{"compound": "LiPd2Si", "space_group": "Fm-3m", "method": "SCAN", "DOS near EF (about ±0.2 eV) [states/eV per atom]": 0.395, "average band velocity magnitude at EF [10⁵ m/s]": 8.077}